DFT results

compound & symmetry & case & theory & remark & result & experiment \\
\hline
GaInAl2O6 & R3, #146 & uniaxial strain ∥ [11-20]: +1.6% & PBEsol & - & lattice constant a 5.021 Å; lattice constant c 13.30 Å; density 5.681 g/cm³; mean distance to the nearest neighbour 1.913 Å; shortest distance from In to its first shell of neighbours 2.074 Å; longest distance from In to its first shell of neighbours 2.308 Å & - \\
CuAu-ordered GaInP2 & - & (001)-plane biaxial strain: -1% & PBE & - & volume 23 Å³ per atom & - \\
SnZrTe4 & - & ultrathin sheet, in-plane ε_xx = ε_yy = -2% & PBE & - & mean distance to the nearest neighbour 2.909 Å; height between the outermost atoms 3.641 Å; shortest distance from Zr to its first shell of neighbours 2.896 Å; longest distance from Zr to its first shell of neighbours 2.906 Å & - \\
HfSiC2 & R3m, #160 & - & PET-OMat-S (machine-learned potential) & - & volume 13 Å³ per atom & - \\
TiTa & Cmmm & - & SCAN & doubtful: it includes the strain energy of another functional's geometry & energy relative to the P-3m1 structure -104.7 meV/atom & - \\
Li2PNO2 & Cmc21 & +3% biaxial strain in the (010) plane, other dimensions held & revPBE+D3(BJ) & doubtful & hole mass (harmonic mean over directions) 5.545 m_e & - \\
Co2La2O3Se2 & I4/mmm, #139 & nonmagnetic calculation & LDA & doubtful & density of states within about 0.2 eV of the Fermi level 0.516 states/eV per atom & - \\
SnSiGeO6 & P2, #3 & - & LDA & - & electron effective mass 0.50 electron masses & - \\
Zr2PbSrO6 & I-42m, #121 & - & WC & doubtful: it includes the strain energy of another functional's geometry & formation energy -3.1 eV per atom & - \\
BSb & F-43m & - & LDA (VWN) & - & calculated band gap 0.8 eV & - \\
Zr2SrBaO6 & I-42m, #121 & - & r²SCAN & doubtful: it includes the strain energy of another functional's geometry & formation energy -3.6 eV per atom & - \\
Al2LuLaO6 & I-42m, #121 & - & PBE & - & lattice constant a 5.293 Å; lattice constant c 7.563 Å; density 7.271 g/cm³; mean distance to the nearest neighbour 2.002 Å; shortest distance from Al to its first shell of neighbours 1.891 Å; longest distance from Al to its first shell of neighbours 1.923 Å & - \\
CrHf2N3 & P-3m1, #164 & (0001) in-plane biaxial strain of +4.5%, no out-of-plane cell relaxation & PBE & doubtful & shortest distance from Hf to its first shell of neighbours 2.273 Å & - \\
CuAu-ordered Ga2AsSb & - & - & HSE06 & - & calculated band gap 0.7 eV & GaAs0.5Sb0.5 (alloy, F-43m): band gap = 0.81 eV \\
Lu2YScO6 & R32, #155 & - & PET-OMat-S (machine-learned potential) & - & volume 14 Å³ per atom & - \\
Na2Li2TeSe & R3m & - & LDA & - & formation energy -1.1 eV per atom & - \\
Al2NiLi & Fm-3m, #225 & - & WC & without LO-TO splitting & highest zone-center phonon 484 cm⁻¹ & - \\
TaZrC2 & P4/mmm, #123 & - & PBEsol & - & lattice constant a 3.216 Å; lattice constant c 4.534 Å; density 10.49 g/cm³; mean distance to the nearest neighbour 2.267 Å & - \\
SnHfGe2O8 & Cmm2, #35 & (010)-plane biaxial strain: -1.2% & PBEsol & - & hole mass (harmonic mean over directions) 1.633 m_e; energy relative to the unstrained cell 6.341 meV/atom; mean in-plane stress, positive in tension -7.557 GPa & - \\
HfTi2PbO6 & P4/mmm, #123 & - & PBEsol & doubtful: it includes the strain energy of another functional's geometry & formation energy -2.5 eV per atom & - \\
cubic AlP & - & - & PBEsol+D3 & without LO-TO splitting & highest zone-center phonon 450 cm⁻¹ & zone-centre TO phonon = 54.6 meV (300 K) \\
WCaO4 & I4_1/a, #88 & - & HSE06@PBE & - & calculated band gap 5.8 eV & - \\
SiGe & Pm, #6 & - & PET-OMat-S (machine-learned potential) & - & formation energy 0.0 eV per atom & - \\
anti-CdCl2-type Cs2O & - & (0001)-plane biaxial strain: -0.75% & PBEsol & without LO-TO splitting & highest zone-center phonon 292 cm⁻¹ & - \\
CaGeF4 & P4/nmm & - & LDA & doubtful & hole mass (harmonic mean over directions) 4.445 m_e & - \\
NbScSr2O6 & Amm2, #38 & (010) in-plane biaxial strain of +3%, no out-of-plane cell relaxation & WC & doubtful & hole mass (harmonic mean over directions) 1.504 m_e & - \\
ScAg3F2Cl4 & I4/mmm, #139 & constrained to the Na3ScF2Cl4 lattice & r²SCAN & - & hole mass (harmonic mean over directions) 2.404 m_e & - \\
ZrHfAl4C5 & R3m, #160 & (0001)-plane biaxial strain: -1.5% & r²SCAN & - & strain normal to the (0001) plane 0.612 % & - \\
Al7GaN8 & Cm, #8 & at 7.5 GPa & rSCAN & - & calculated band gap 4.7 eV & - \\
zircon-type LuPO4 & I41/amd & - & PBEsol & - & static dielectric constant 9 & - \\
Ni3Cu3Al2 & R-3m & - & PBE & - & density of states within about 0.2 eV of the Fermi level 0.508 states/eV per atom & - \\
In6N5P & P3m1, #156 & - & PET-OMat-S (machine-learned potential) & - & lowest optical phonon at the zone centre (negative if imaginary) 35.94 cm⁻¹ & - \\